Crystal, Symmetry, System, Functional, Result
Ta4C2N, #166, Pb at infinite dilution, r²SCAN, enthalpy of dissolution per Pb atom 4.02 eV; enthalpy of dissolution per Pb atom at saturation 4.02 eV; volume change per Pb solute atom 5.6 Å^3
Nb3Ga2, #127, Pb at infinite dilution, r²SCAN, enthalpy of dissolution per Pb atom 1.27 eV; enthalpy of dissolution per Pb atom at saturation 1.28 eV; volume change per Pb solute atom 10.4 Å^3; solute–vacancy binding energy of lead 0.86 eV
ordered Hf0.8Zr0.2N, #87, Pb at infinite dilution, r²SCAN, enthalpy of dissolution per Pb atom 4.97 eV; enthalpy of dissolution per Pb atom at saturation 4.97 eV; volume change per Pb solute atom 10.0 Å^3
CrB-type YSi, Cmcm, dilute Pb solute, r²SCAN, enthalpy of dissolution per Pb atom -0.22 eV; enthalpy of dissolution per Pb atom at saturation 0.74 eV; volume change per Pb solute atom 14.2 Å^3; solute–vacancy binding energy of lead 0.40 eV